Simulation summary

With WC, we obtain for a (11-20)-oriented Li5TlIn surface in #160 (slab thickness = 9.1 Å) (remark: doubtful) a density of states within about 0.2 eV of the Fermi energy of 0.340 states/eV per atom.
With DFT-PBEsol, we obtain for the (110) surface of NbRu2Al in Fm-3m (6.5 Å film) a density of states within about 0.2 eV of the Fermi energy of 0.790 states/eV per atom.
Calculations on the (111) surface of Ni in Fm-3m (8.1 Å film) with LDA (VWN) yield a density of states within about 0.2 eV of the Fermi energy of 1.906 states/eV per atom, a spin polarization around the Fermi energy of -81.15 % and a largest on-site spin moment of 0.697 μB.
Calculations on Ti2Mo2CN3 in Imm2 with DFT (LDA) yield a density of states within about 0.2 eV of the Fermi energy of 0.359 states/eV per atom.
Calculations on a (010)-oriented PtNiSi2 surface in #26 (slab thickness = 22.9 Å) with DFT-PBE yield a density of states within about 0.2 eV of the Fermi energy of 0.367 states/eV per atom.
With DFT-r2SCAN, we obtain for IrNiSi2 in #31 a density of states within about 0.2 eV of the Fermi energy of 0.160 states/eV per atom.
With RPBE, we obtain for a (100)-oriented Co2HfSi2 surface in #139 (slab thickness = 5.5 Å) a density of states within about 0.2 eV of the Fermi energy of 1.036 states/eV per atom.
Calculations on a (001)-oriented Hf3C2N surface in #139 (slab thickness = 13.7 Å) with DFT-PBE yield a density of states within about 0.2 eV of the Fermi energy of 0.164 states/eV per atom.
Calculations on a (100)-oriented monoclinic CoGe surface (slab thickness = 17.4 Å) with DFT-PBE (remark: doubtful: the average over energy may be far from the value at the Fermi level itself, and can even change the other way) yield a density of states within about 0.2 eV of the Fermi energy of 0.692 states/eV per atom.
With rSCAN, we obtain for the (010) surface of IrCuGe2 in Pnnm (13.1 Å film) a density of states within about 0.2 eV of the Fermi energy of 0.428 states/eV per atom.
Calculations on a (100)-oriented WMoN2 surface in #44 (slab thickness = 5.7 Å) with DFT-PBEsol (remark: doubtful) yield a density of states within about 0.2 eV of the Fermi energy of 0.362 states/eV per atom.
With DFT (LDA), we obtain for a (100)-oriented MnPBr surface in #29 (slab thickness = 8.8 Å) (remark: not the ground state; doubtful) a density of states within about 0.2 eV of the Fermi energy of 0.420 states/eV per atom and a spin polarization around the Fermi energy of -65.23 %.
Calculations on a (100)-oriented LaRh2B2C surface in #139 (slab thickness = 5.8 Å) with DFT-r2SCAN yield a density of states within about 0.2 eV of the Fermi energy of 0.356 states/eV per atom.
Calculations on a (110)-oriented CoCu2Ti surface in #99 (slab thickness = 8.6 Å) with DFT-PBE yield a density of states within about 0.2 eV of the Fermi energy of 0.514 states/eV per atom.
With DFT-PBEsol, we obtain for a (11-20)-oriented CuFe surface in #166 (slab thickness = 8.7 Å) a density of states within about 0.2 eV of the Fermi energy of 0.797 states/eV per atom, a spin polarization around the Fermi energy of -56.42 % and a largest on-site spin moment of 2.818 μB.
With DFT (LDA), we obtain for a (100)-oriented Ti2SiGe surface in #31 (slab thickness = 5.5 Å) a density of states within about 0.2 eV of the Fermi energy of 0.603 states/eV per atom.
Calculations on a (100)-oriented MnFeCo surface in #42 (slab thickness = 4.1 Å) with DFT-PBE yield a density of states within about 0.2 eV of the Fermi energy of 1.312 states/eV per atom, a spin polarization around the Fermi energy of -42.81 % and a largest on-site spin moment of 3.669 μB.
Calculations on a (111)-oriented bcc Mo surface (slab thickness = 6.3 Å) with DFT-PBE yield a density of states within about 0.2 eV of the Fermi energy of 1.096 states/eV per atom.
With DFT-r2SCAN, we obtain for PtPdGeSi in Pmn21 a density of states within about 0.2 eV of the Fermi energy of 0.243 states/eV per atom.
With DFT-PBE, we obtain for the (11-20) surface of AuGaPAs in R3m (3.9 Å film) a density of states within about 0.2 eV of the Fermi energy of 0.420 states/eV per atom.
Calculations on a (001)-oriented α-Bi2Pd surface (slab thickness = 11.2 Å) with DFT-r2SCAN yield a density of states within about 0.2 eV of the Fermi energy of 0.477 states/eV per atom.
With optB88-vdW, we obtain for a (11-20)-oriented NiAl surface in #166 (slab thickness = 8.2 Å) a density of states within about 0.2 eV of the Fermi energy of 0.583 states/eV per atom.
With DFT-PBEsol, we obtain for a (010)-oriented W2GeSi3 surface in #38 (slab thickness = 4.6 Å) a density of states within about 0.2 eV of the Fermi energy of 0.748 states/eV per atom.
With DFT-PBE, we obtain for RuCo2 in P-3m1 a density of states within about 0.2 eV of the Fermi energy of 1.494 states/eV per atom, a ⟨vF⟩ of 3.136 10⁵ m/s, a spin polarization around the Fermi energy of -24.79 % and a largest on-site spin moment of 1.546 μB.